First-principles data

Calculations on Ta diffusion along the Σ3(111)[1-10] symmetric tilt GB in fcc Rh with PBEsol (remark: the same calculation in r2SCAN missed its lab check) yield a migration barrier of the pair of substitutional Ta and a vacancy on Rh sites (along [1-10]) of 2.02 eV and a migration barrier of the pair of substitutional Ta and a vacancy on Rh sites (along [11-2]) of 2.02 eV.